Simulation summary

At the r2SCANh level, pyrite-type GeN2 shows a calculated smallest direct gap of 4.357 eV and a median energy of the optical transitions of 9.842 eV. According to r2SCAN, Ti5In4 (space group I4/mmm) (+4.5% shear strain between [100] and [001]) has a mean distance to the nearest neighbour of 2.825 Å and a shortest distance from In to its first shell of neighbours of 2.866 Å.